{"formula": "TlHfS2Cl", "sg": "P21/m", "case": "-3% uniaxial strain along [010]", "xc": "DFT-r2SCAN", "lowest optical phonon at the zone centre (negative if imaginary) [cm⁻¹]": 26.06, "mean electronic relative permittivity": 6.103, "long-wavelength refractive index (mean over directions)": 2.470}
{"formula": "trigonal Cs2NaTa3O9", "sg": "P-3m1, No. 164", "xc": "MACE-MPA-0 (machine-learned potential)", "lowest optical phonon at the zone centre (negative if imaginary) [cm⁻¹]": -189.0}
{"formula": "trigonal InGa3Te3S", "sg": "P3m1, No. 156", "case": "biaxially strained by +1% in the (0001) plane", "xc": "rVV10", "lowest optical phonon at the zone centre (negative if imaginary) [cm⁻¹]": 17.41}
{"formula": "Zr2Sn3S7Se3", "sg": "P3m1", "xc": "r2SCAN+D3(BJ)", "lowest optical phonon at the zone centre (negative if imaginary) [cm⁻¹]": 14.80}
{"formula": "rhombohedral Ga7P3As3Sb", "sg": "R3m, No. 160", "case": "+1.2% axial strain in the [0001] direction", "xc": "DFT-r2SCAN", "lowest optical phonon at the zone centre (negative if imaginary) [cm⁻¹]": 35.66}
{"formula": "cubic SrCaAuAg", "sg": "F-43m, No. 216", "xc": "DFT-HSE06", "lowest optical phonon at the zone centre (negative if imaginary) [cm⁻¹]": 44.62}
{"formula": "Mn3Ga2Al", "sg": "Cmmm", "case": "+1.5% shear strain between [010] and [001]", "xc": "DFT-r2SCAN", "lowest optical phonon at the zone centre (negative if imaginary) [cm⁻¹]": 158.8}
{"formula": "MgTa2O6", "sg": "P42/mnm", "xc": "DFT-HSE06", "lowest optical phonon at the zone centre (negative if imaginary) [cm⁻¹]": 28.54}
{"formula": "Cu2CdGeS2Te2", "sg": "Fmm2", "xc": "DFT-PBEsol", "lowest optical phonon at the zone centre (negative if imaginary) [cm⁻¹]": 42.55, "mean lattice thermal conductivity at 300 K [W/(m K)]": 2.948, "mean lattice thermal conductivity at 300 K with a single isotope of each element [W/(m K)]": 2.979}
{"formula": "tetragonal Ba4PBiO", "sg": "I4mm, No. 107", "case": "+0.75% shear, axes [100] and [001]", "xc": "DFT-HSE06", "lowest optical phonon at the zone centre (negative if imaginary) [cm⁻¹]": 32.46}
{"formula": "cubic Si", "sg": "Ia-3, No. 206", "case": "under an applied pressure of 3 GPa", "xc": "DFT-PBEsol", "lowest optical phonon at the zone centre (negative if imaginary) [cm⁻¹]": 143.3}
{"formula": "tetragonal NaAg4Br5", "sg": "I4/mmm, No. 139", "xc": "MACE-MPA-0 (machine-learned potential)", "lowest optical phonon at the zone centre (negative if imaginary) [cm⁻¹]": 20.42}